Computed values

Task: estimate the LDA result for BaScSi (space group P4/nmm).
Answer: N(E) within ~0.2 eV of E_F 0.955 states/eV per atom

Q: What does DD-PBE0 give for SrCaMgPAs (space group Cmc21, orthorhombic) (at 1 GPa)?
A: The calculated minimum vertical band gap is 2.037 eV.

Q: What does HSE06+D3(BJ) give for Mo3S2SeTe3 (space group Cm, monoclinic) (at 6 GPa)?
A: The V/N is 18.7 Å³/atom.

Task: estimate the PBEsol result for titanium vanadium aluminum carbide (Ti2VAlC2) (space group P3m1, trigonal) (remark: without LO-TO splitting).
Answer: ω_max(Γ) 699 cm⁻¹

Task: estimate the PET-OMat-S (machine-learned potential) result for the Cr-Pb compound CrPb2 (space group P6422, hexagonal).
Answer: V/N 26.3 Å³/atom

Q: What does PET-OMAD-S (machine-learned potential) give for SrSn4SeS4 (space group Imm2, orthorhombic)?
A: The ΔH_f is -0.80 eV atom⁻¹.

Task: estimate the HSE06 result for ordered Cd0.6Zn0.4S0.2Te0.8 (space group Cm, monoclinic) (-2.4% biaxial strain in the (010) plane).
Answer: calculated electronic band gap 1.71 eV

Q: What does PBEsol give for Pt2CdAl (space group P4/mmm)?
A: The resistivity–mean free path product in the basal plane is 15.34 10⁻¹⁶ Ω m², the bulk resistivity × MFP, c direction is 9.307 10⁻¹⁶ Ω m², the Poisson's ratio (Voigt–Reuss–Hill average) is 0.362, the longitudinal sound speed in the polycrystalline material is 4.182 km/s, the polycrystalline transverse sound velocity is 1.943 km/s and the θ_D from the mean sound velocity is 261.8 K.